| crystal | case | theory | remark | shortest F–Si bond length between adsorbate and surface [Å] |
|---|---|---|---|---|
| atomic F adsorbate on Si-terminated TaSi2(10-12) with a preadsorbed F density of 19.6 per nm² | 1.53 nm² cell | rev-vdW-DF2 | the surface itself rearranges; the layer rearranges into a lower form than its reference; the layer has a lower arrangement that the search missed; may include a further rebuilding of the surface | 1.60 |